Computed values

HISS gives the (001) surface of SrTeO4 (Pbcn) (7.6 Å film) (remark: doubtful: it includes the strain energy of another functional's geometry) a surface energy σ of 0.93 J/m2.

HSE12s gives Li14Mn2O9 (P-3) a calculated Eg of 4.44 eV.

DFT-r2SCAN gives an As atom occupying a S lattice site (2-fold site) in sodium metathioborate (R-3c) (on 1 of 24 sublattice sites) a net spin magnetic moment per cell of 1 μ_B and a largest on-site spin moment of 0.226 μ_B.

r2SCAN+rVV10 gives a neutral missing Ni atom in GaNi2Y (P63/mmc) (relative to the pure elements, supercell of 32 atoms) an E_f of 0.86 eV.

PET-MAD-S 1.6 (machine-learned potential) gives a Ge atom occupying an As lattice site in AsBa2 (Pnma) (on 1 of 8 sublattice sites) an energy of substitution of 1.07 eV.

DFT-r2SCAN gives Mg3PtRu2Sn3 (P-62m) an a-axis lattice constant of 7.471 Å, a unit cell dimension c of 3.299 Å, a theoretical density of 8.604 g/cc, a mean nearest-neighbour (NN) spacing of 2.728 Å and a minimum distance between any two atoms of 2.630 Å.

DFT-HSE06 predicts that a (11-20)-oriented surface of AgSe2Y (P-3m1) (film 12.1 angstroms in thickness) has a calculated Eg of 2.37 eV.

DFT (LDA) predicts that a S atom occupying a P lattice site (site 4 of 4) in Al3As2In3P4 (P3m1) (on 1 of 12 sublattice sites) has a calculated maximum gap around the Fermi energy of 0.280 eV and a calculated HOMO-LUMO gap of 0.000 eV.

DFT-r2SCAN gives the (11-20) surface of Cd3HgS2Se2 (R3m) (6.3 Å film) an electron affinity of 4.19 eV.

DFT-HSE06 gives a (10-10)-oriented surface of Ba3MnO6Sb2 (P-3m1) (film 15.0 angstroms in thickness) an E_vac − EF of 2.86 eV.

rVV10 predicts that a two-dimensional structure of AlGaSSe (P-3m1) (4 layers thick) has a cleaving energy of 0.32 J/m2.

rev-vdW-DF2 gives a neutral missing Se atom (site 2 of 3) in Hf4SSe3Te4 (Pm) (relative to the pure elements, supercell of 24 atoms) (remark: doubtful: it includes the strain energy of another functional's geometry) an E_f of 4.16 eV.